Within PBE+D3(BJ), monoclinic W₂MoReS₈ (space group Cm) is found to have a smallest first-neighbour distance of molybdenum of 2.401 Å and a longest Mo–X distance (X = first-shell neighbor) of 2.407 Å.